Calculated properties

| formula | case | functional | remark | result |
|---|---|---|---|---|
| gaseous Ta(NEtMe)2 | name: bis(ethylmethylamido)tantalum | G0W0@ωB97X-D3(BJ)//ωB97X-D3(BJ) | not checked against measurements | negative of the energy of occupied level 1 relative to vacuum, counted from the highest, degenerate levels grouped 5.5 eV; negative of the energy of occupied level 2 relative to vacuum, counted from the highest, degenerate levels grouped 5.9 eV; negative of the energy of occupied level 3 relative to vacuum, counted from the highest, degenerate levels grouped 6.2 eV; negative of the energy of occupied level 4 relative to vacuum, counted from the highest, degenerate levels grouped 8.4 eV; negative of the energy of occupied level 5 relative to vacuum, counted from the highest, degenerate levels grouped 9.0 eV; negative of the energy of occupied level 6 relative to vacuum, counted from the highest, degenerate levels grouped 11.3 eV |
| gaseous PtCl2(PMe3) | name: dichloro(trimethylphosphine)platinum | G0W0@ωB97X-D3(BJ)//ωB97X-D3(BJ) | not checked against measurements | negative of the energy of occupied level 1 relative to vacuum, counted from the highest, degenerate levels grouped 8.4 eV; negative of the energy of occupied level 2 relative to vacuum, counted from the highest, degenerate levels grouped 9.0 eV; negative of the energy of occupied level 3 relative to vacuum, counted from the highest, degenerate levels grouped 9.2 eV; negative of the energy of occupied level 4 relative to vacuum, counted from the highest, degenerate levels grouped 10.4 eV; negative of the energy of occupied level 5 relative to vacuum, counted from the highest, degenerate levels grouped 10.5 eV; negative of the energy of occupied level 6 relative to vacuum, counted from the highest, degenerate levels grouped 10.8 eV |
| gaseous GeCl4(NMe3) | name: tetrachloro(trimethylamine)germanium | G0W0@ωB97X-D3(BJ)//ωB97X-D3(BJ) | - | negative of the energy of occupied level 1 relative to vacuum, counted from the highest, degenerate levels grouped 10.7 eV; negative of the energy of occupied level 2 relative to vacuum, counted from the highest, degenerate levels grouped 10.8 eV; negative of the energy of occupied level 3 relative to vacuum, counted from the highest, degenerate levels grouped 11.3 eV; negative of the energy of occupied level 4 relative to vacuum, counted from the highest, degenerate levels grouped 11.7 eV; negative of the energy of occupied level 5 relative to vacuum, counted from the highest, degenerate levels grouped 12.1 eV; negative of the energy of occupied level 6 relative to vacuum, counted from the highest, degenerate levels grouped 13.4 eV |
| gaseous ZnCp | name: (cyclopentadienyl)zinc | G0W0@ωB97X-D3(BJ)//ωB97X-D3(BJ) | not checked against measurements | negative of the energy of occupied level 1 relative to vacuum, counted from the highest, degenerate levels grouped 7.8 eV; negative of the energy of occupied level 2 relative to vacuum, counted from the highest, degenerate levels grouped 8.7 eV; negative of the energy of occupied level 3 relative to vacuum, counted from the highest, degenerate levels grouped 13.1 eV; negative of the energy of occupied level 4 relative to vacuum, counted from the highest, degenerate levels grouped 13.6 eV; negative of the energy of occupied level 5 relative to vacuum, counted from the highest, degenerate levels grouped 13.7 eV; negative of the energy of occupied level 6 relative to vacuum, counted from the highest, degenerate levels grouped 13.9 eV |
| gaseous CrBr3 | name: chromium tribromide | G0W0@ωB97X-D3(BJ)//ωB97X-D3(BJ) | not checked against measurements | negative of the energy of occupied level 1 relative to vacuum, counted from the highest, degenerate levels grouped 10.2 eV; negative of the energy of occupied level 2 relative to vacuum, counted from the highest, degenerate levels grouped 10.7 eV; negative of the energy of occupied level 3 relative to vacuum, counted from the highest, degenerate levels grouped 11.1 eV; negative of the energy of occupied level 4 relative to vacuum, counted from the highest, degenerate levels grouped 11.3 eV; negative of the energy of occupied level 5 relative to vacuum, counted from the highest, degenerate levels grouped 11.6 eV; negative of the energy of occupied level 6 relative to vacuum, counted from the highest, degenerate levels grouped 11.6 eV |
| gaseous AlMe2(NHtBu) | name: (tert-butylamido)dimethylaluminium | G0W0@ωB97X-D3(BJ)//ωB97X-D3(BJ) | - | negative of the energy of occupied level 1 relative to vacuum, counted from the highest, degenerate levels grouped 8.8 eV |
| gaseous SbI | name: antimony monoiodide | G0W0@ωB97X-D3(BJ)//ωB97X-D3(BJ) | not checked against measurements | negative of the energy of occupied level 1 relative to vacuum, counted from the highest, degenerate levels grouped 8.3 eV; negative of the energy of occupied level 2 relative to vacuum, counted from the highest, degenerate levels grouped 10.1 eV; negative of the energy of occupied level 3 relative to vacuum, counted from the highest, degenerate levels grouped 10.7 eV; negative of the energy of occupied level 4 relative to vacuum, counted from the highest, degenerate levels grouped 11.2 eV; negative of the energy of occupied level 5 relative to vacuum, counted from the highest, degenerate levels grouped 15.6 eV; negative of the energy of occupied level 6 relative to vacuum, counted from the highest, degenerate levels grouped 17.2 eV |
| gaseous GaMe2(hfac) | name: (hexafluoroacetylacetonato)dimethylgallium | G0W0@ωB97X-D3(BJ)//ωB97X-D3(BJ) | - | negative of the energy of occupied level 1 relative to vacuum, counted from the highest, degenerate levels grouped 9.8 eV |
| gaseous Ta(SiH3)Cl4 | name: tetrachloro(silyl)tantalum | G0W0@ωB97X-D3(BJ)//ωB97X-D3(BJ) | not checked against measurements | negative of the energy of occupied level 1 relative to vacuum, counted from the highest, degenerate levels grouped 9.7 eV; negative of the energy of occupied level 2 relative to vacuum, counted from the highest, degenerate levels grouped 11.6 eV; negative of the energy of occupied level 3 relative to vacuum, counted from the highest, degenerate levels grouped 11.9 eV; negative of the energy of occupied level 4 relative to vacuum, counted from the highest, degenerate levels grouped 12.4 eV; negative of the energy of occupied level 5 relative to vacuum, counted from the highest, degenerate levels grouped 12.5 eV; negative of the energy of occupied level 6 relative to vacuum, counted from the highest, degenerate levels grouped 13.1 eV |
| gaseous Pd(O2CH) | name: (formato)palladium | G0W0@ωB97X-D3(BJ)//ωB97X-D3(BJ) | not checked against measurements | negative of the energy of occupied level 1 relative to vacuum, counted from the highest, degenerate levels grouped 9.6 eV; negative of the energy of occupied level 2 relative to vacuum, counted from the highest, degenerate levels grouped 9.6 eV; negative of the energy of occupied level 3 relative to vacuum, counted from the highest, degenerate levels grouped 10.0 eV; negative of the energy of occupied level 4 relative to vacuum, counted from the highest, degenerate levels grouped 10.2 eV; negative of the energy of occupied level 5 relative to vacuum, counted from the highest, degenerate levels grouped 10.6 eV; negative of the energy of occupied level 6 relative to vacuum, counted from the highest, degenerate levels grouped 11.0 eV |
| gaseous SbMe2(NHMe) | name: dimethyl(methylamido)antimony | G0W0@ωB97X-D3(BJ)//ωB97X-D3(BJ) | - | negative of the energy of occupied level 1 relative to vacuum, counted from the highest, degenerate levels grouped 8.6 eV |
| gaseous CFI | name: fluoroiodomethylene | G0W0@ωB97X-D3(BJ)//ωB97X-D3(BJ) | - | negative of the energy of occupied level 1 relative to vacuum, counted from the highest, degenerate levels grouped 9.9 eV; negative of the energy of occupied level 2 relative to vacuum, counted from the highest, degenerate levels grouped 10.7 eV; negative of the energy of occupied level 3 relative to vacuum, counted from the highest, degenerate levels grouped 10.7 eV; negative of the energy of occupied level 4 relative to vacuum, counted from the highest, degenerate levels grouped 15.7 eV; negative of the energy of occupied level 5 relative to vacuum, counted from the highest, degenerate levels grouped 18.3 eV |
| gaseous AlF2(NH2) | name: amidodifluoroaluminium | G0W0@ωB97X-D3(BJ)//ωB97X-D3(BJ) | - | negative of the energy of occupied level 1 relative to vacuum, counted from the highest, degenerate levels grouped 10.9 eV |
| gaseous MoClI | name: chloroiodomolybdenum | G0W0@ωB97X-D3(BJ)//ωB97X-D3(BJ) | not checked against measurements | negative of the energy of occupied level 1 relative to vacuum, counted from the highest, degenerate levels grouped 8.5 eV; negative of the energy of occupied level 2 relative to vacuum, counted from the highest, degenerate levels grouped 8.9 eV; negative of the energy of occupied level 3 relative to vacuum, counted from the highest, degenerate levels grouped 9.5 eV; negative of the energy of occupied level 4 relative to vacuum, counted from the highest, degenerate levels grouped 9.6 eV; negative of the energy of occupied level 5 relative to vacuum, counted from the highest, degenerate levels grouped 10.0 eV; negative of the energy of occupied level 6 relative to vacuum, counted from the highest, degenerate levels grouped 10.5 eV |
| gaseous IrCl(PF3) | name: chloro(trifluorophosphine)iridium | G0W0@ωB97X-D3(BJ)//ωB97X-D3(BJ) | not checked against measurements | negative of the energy of occupied level 1 relative to vacuum, counted from the highest, degenerate levels grouped 9.8 eV; negative of the energy of occupied level 2 relative to vacuum, counted from the highest, degenerate levels grouped 10.0 eV; negative of the energy of occupied level 3 relative to vacuum, counted from the highest, degenerate levels grouped 10.1 eV; negative of the energy of occupied level 4 relative to vacuum, counted from the highest, degenerate levels grouped 10.9 eV; negative of the energy of occupied level 5 relative to vacuum, counted from the highest, degenerate levels grouped 11.2 eV; negative of the energy of occupied level 6 relative to vacuum, counted from the highest, degenerate levels grouped 11.9 eV |
| gaseous BF3(OMe2) | name: (dimethyl ether)trifluoroboron | G0W0@ωB97X-D3(BJ)//ωB97X-D3(BJ) | - | negative of the energy of occupied level 1 relative to vacuum, counted from the highest, degenerate levels grouped 12.6 eV; negative of the energy of occupied level 2 relative to vacuum, counted from the highest, degenerate levels grouped 14.0 eV; negative of the energy of occupied level 3 relative to vacuum, counted from the highest, degenerate levels grouped 14.4 eV; negative of the energy of occupied level 4 relative to vacuum, counted from the highest, degenerate levels grouped 15.2 eV; negative of the energy of occupied level 5 relative to vacuum, counted from the highest, degenerate levels grouped 15.3 eV; negative of the energy of occupied level 6 relative to vacuum, counted from the highest, degenerate levels grouped 15.7 eV |
| gaseous HfCp2Cl2 | name: dichlorobis(cyclopentadienyl)hafnium | G0W0@ωB97X-D3(BJ)//ωB97X-D3(BJ) | not checked against measurements | negative of the energy of occupied level 1 relative to vacuum, counted from the highest, degenerate levels grouped 8.7 eV; negative of the energy of occupied level 2 relative to vacuum, counted from the highest, degenerate levels grouped 9.3 eV; negative of the energy of occupied level 3 relative to vacuum, counted from the highest, degenerate levels grouped 10.1 eV; negative of the energy of occupied level 4 relative to vacuum, counted from the highest, degenerate levels grouped 10.6 eV; negative of the energy of occupied level 5 relative to vacuum, counted from the highest, degenerate levels grouped 11.2 eV; negative of the energy of occupied level 6 relative to vacuum, counted from the highest, degenerate levels grouped 11.7 eV |
| gaseous H2CN | name: methaniminyl radical | G0W0@ωB97X-D3(BJ)//ωB97X-D3(BJ) | not checked against measurements | negative of the energy of occupied level 1 relative to vacuum, counted from the highest, degenerate levels grouped 10.8 eV; negative of the energy of occupied level 2 relative to vacuum, counted from the highest, degenerate levels grouped 12.8 eV; negative of the energy of occupied level 3 relative to vacuum, counted from the highest, degenerate levels grouped 13.2 eV; negative of the energy of occupied level 4 relative to vacuum, counted from the highest, degenerate levels grouped 13.4 eV; negative of the energy of occupied level 5 relative to vacuum, counted from the highest, degenerate levels grouped 14.3 eV; negative of the energy of occupied level 6 relative to vacuum, counted from the highest, degenerate levels grouped 16.5 eV |
| gaseous ZrBr4 | name: zirconium tetrabromide | G0W0@ωB97X-D3(BJ)//ωB97X-D3(BJ) | not checked against measurements | negative of the energy of occupied level 1 relative to vacuum, counted from the highest, degenerate levels grouped 11.0 eV; negative of the energy of occupied level 2 relative to vacuum, counted from the highest, degenerate levels grouped 11.7 eV; negative of the energy of occupied level 3 relative to vacuum, counted from the highest, degenerate levels grouped 12.1 eV; negative of the energy of occupied level 4 relative to vacuum, counted from the highest, degenerate levels grouped 12.5 eV; negative of the energy of occupied level 5 relative to vacuum, counted from the highest, degenerate levels grouped 12.9 eV; negative of the energy of occupied level 6 relative to vacuum, counted from the highest, degenerate levels grouped 23.9 eV |
| gaseous SiH2(SMe) | name: dihydrido(methanethiolato)silicon | G0W0@ωB97X-D3(BJ)//ωB97X-D3(BJ) | not checked against measurements | negative of the energy of occupied level 1 relative to vacuum, counted from the highest, degenerate levels grouped 8.1 eV; negative of the energy of occupied level 2 relative to vacuum, counted from the highest, degenerate levels grouped 9.6 eV; negative of the energy of occupied level 3 relative to vacuum, counted from the highest, degenerate levels grouped 10.2 eV; negative of the energy of occupied level 4 relative to vacuum, counted from the highest, degenerate levels grouped 11.2 eV; negative of the energy of occupied level 5 relative to vacuum, counted from the highest, degenerate levels grouped 11.5 eV; negative of the energy of occupied level 6 relative to vacuum, counted from the highest, degenerate levels grouped 12.4 eV |
| gaseous ReO3Br | name: bromotrioxorhenium | G0W0@ωB97X-D3(BJ)//ωB97X-D3(BJ) | not checked against measurements | negative of the energy of occupied level 1 relative to vacuum, counted from the highest, degenerate levels grouped 12.0 eV; negative of the energy of occupied level 2 relative to vacuum, counted from the highest, degenerate levels grouped 12.3 eV; negative of the energy of occupied level 3 relative to vacuum, counted from the highest, degenerate levels grouped 12.8 eV; negative of the energy of occupied level 4 relative to vacuum, counted from the highest, degenerate levels grouped 13.1 eV; negative of the energy of occupied level 5 relative to vacuum, counted from the highest, degenerate levels grouped 14.3 eV; negative of the energy of occupied level 6 relative to vacuum, counted from the highest, degenerate levels grouped 15.6 eV |
| gaseous TiCl(NH2) | name: amidochlorotitanium | G0W0@ωB97X-D3(BJ)//ωB97X-D3(BJ) | not checked against measurements | negative of the energy of occupied level 1 relative to vacuum, counted from the highest, degenerate levels grouped 7.4 eV; negative of the energy of occupied level 2 relative to vacuum, counted from the highest, degenerate levels grouped 8.4 eV; negative of the energy of occupied level 3 relative to vacuum, counted from the highest, degenerate levels grouped 9.9 eV; negative of the energy of occupied level 4 relative to vacuum, counted from the highest, degenerate levels grouped 11.2 eV; negative of the energy of occupied level 5 relative to vacuum, counted from the highest, degenerate levels grouped 11.8 eV; negative of the energy of occupied level 6 relative to vacuum, counted from the highest, degenerate levels grouped 13.3 eV |
| gaseous LaCl3(SMe2) | name: trichloro(dimethyl sulfide)lanthanum | G0W0@ωB97X-D3(BJ)//ωB97X-D3(BJ) | not checked against measurements | negative of the energy of occupied level 1 relative to vacuum, counted from the highest, degenerate levels grouped 10.7 eV; negative of the energy of occupied level 2 relative to vacuum, counted from the highest, degenerate levels grouped 11.0 eV; negative of the energy of occupied level 3 relative to vacuum, counted from the highest, degenerate levels grouped 11.3 eV; negative of the energy of occupied level 4 relative to vacuum, counted from the highest, degenerate levels grouped 11.7 eV; negative of the energy of occupied level 5 relative to vacuum, counted from the highest, degenerate levels grouped 11.9 eV; negative of the energy of occupied level 6 relative to vacuum, counted from the highest, degenerate levels grouped 12.8 eV |
| gaseous Ge(SiH3) | name: (silyl)germanium | G0W0@ωB97X-D3(BJ)//ωB97X-D3(BJ) | not checked against measurements | negative of the energy of occupied level 1 relative to vacuum, counted from the highest, degenerate levels grouped 7.7 eV; negative of the energy of occupied level 2 relative to vacuum, counted from the highest, degenerate levels grouped 8.8 eV; negative of the energy of occupied level 3 relative to vacuum, counted from the highest, degenerate levels grouped 9.2 eV; negative of the energy of occupied level 4 relative to vacuum, counted from the highest, degenerate levels grouped 12.5 eV; negative of the energy of occupied level 5 relative to vacuum, counted from the highest, degenerate levels grouped 14.8 eV; negative of the energy of occupied level 6 relative to vacuum, counted from the highest, degenerate levels grouped 15.6 eV |